Calculated properties

According to GGA-PBEsol, RbTl3La2In2O8 in C2/m (remark: doubtful: the cell and its end members may not have kept one structure) has an energy of mixing from Rb2LaInO4 and Tl2LaInO4 in the P2/m structure of 0.319 meV/atom.